[r2SCAN shifted to the HSE06 gap] trigonal KPaP2O8 (P-3, #147): refractive index at long wavelengths = 1.65, electronic permittivity = 2.73, refractive index at 589 nm = 1.68, birefringence at long wavelengths = 0.033, birefringence at 589 nm = 0.035, Abbe number = 37
[r2SCAN+rVV10] monoclinic ReKBr6 (C2/c, #15): net magnetic moment = 0.25 μB/atom